Computed values

near-interfacial As vacancy in the Al<sub>2</sub>O<sub>3</sub>/GaAs(001) heterostructure (Ga-terminated substrate), 1.7 Å below interface 1 on the GaAs side, top Al<sub>2</sub>O<sub>3</sub>/cation-terminated GaAs(001) interface | TASK (remark: one site in one model; a metastable level in HSE06; includes a wider rearrangement of the stack; the same calculation in HSE06 missed its lab check) | E<sub>t</sub> − E<sub>v</sub> (+1/0), GaAs 0.82 eV | E<sub>t</sub> − E<sub>v</sub> (0/-1), GaAs 1.03 eV